Calculated properties

hybrid DFT (HSE06) run on ZrV₂O₆Br₂ (P3̄m1, No. 164) finished: theoretical bandgap energy = 2.7 eV